First-principles data

r2SCAN+U predicts that Mn3(PO4)2 (P21/c) has a Pugh's ductility index (B/G) of 2.34, a compressional wave velocity of 6.15 km/s, a sound velocity vT (shear mode) of 3.21 km/s, a mean sound velocity vm of 3.59 km/s, a Debye temperature θD of 462 K and a minimum phonon thermal conductivity of 1.3 W/mK.

r2SCAN+U predicts that SrLaMnTiO6 (P1) has a Pugh's ductility index (B/G) of 2.12, a compressional wave velocity of 6.74 km/s, a sound velocity vT (shear mode) of 3.63 km/s, a mean sound velocity vm of 4.05 km/s, a Debye temperature θD of 525 K and a minimum phonon thermal conductivity of 1.5 W/mK.

DFT (r2SCAN) gives Mo4Fe3 (P6/mmm) (remark: metallic, and in good metals electrons carry most of the heat) a Pugh's ductility index (B/G) of 2.62, a compressional wave velocity of 5.88 km/s, a sound velocity vT (shear mode) of 2.96 km/s, a mean sound velocity vm of 3.31 km/s, a Debye temperature θD of 412 K and a minimum phonon thermal conductivity of 1.1 W/mK.

DFT (r2SCAN) gives NbMnNiPt (Pmmm) (remark: metallic, and in good metals electrons carry most of the heat) a Pugh's ductility index (B/G) of 1.84, a compressional wave velocity of 5.28 km/s, a sound velocity vT (shear mode) of 2.96 km/s, a mean sound velocity vm of 3.30 km/s, a Debye temperature θD of 407 K and a minimum phonon thermal conductivity of 1.1 W/mK.